Computed values

Calculations on the (111) surface of Ni2Zn3Si in Fd-3m with r²SCAN yield an E_ads of CO (r2SCAN) of -1.34 eV.
With r²SCAN, we obtain for the Rh5Sr8 (111) surface in Pm-3m, No. 221 an E_ads of CO (r2SCAN) of -3.09 eV.
Calculations on tetrapalladium sulfide in P-421c, No. 114 with r²SCAN (remark: −2.01 eV and −1.73 eV on other faces) yield an E_ads of CO (r2SCAN) of -2.10 eV.
With r²SCAN, we obtain for the L12 Pt3Sc (111) surface an E_ads of CO (r2SCAN) of -2.095 eV.
With r²SCAN, we obtain for the Co3Mn2Si (010) surface in Cmmm, No. 65 an E_ads of CO (r2SCAN) of -2.01 eV, an Ead of C using r²SCAN of 1.27 eV and an atomic carbon adsorption energy minus CO adsorption energy from the r²SCAN meta-GGA of 3.28 eV.
Calculations on the (101) surface of AgCd2AlTe4 in I-42m (slab: large) with r²SCAN yield an E_ads of CO (r2SCAN) of -0.32 eV.
Calculations on the Ti2ZrTe (110) surface in I-4, No. 82 (slab: large) with r²SCAN yield an E_ads of CO (r2SCAN) of -2.35 eV.
Calculations on the FeAs3O6 (100) surface in Cmc21, No. 36 (slab: large) with r²SCAN yield an E_ads of CO (r2SCAN) of 0.00 eV.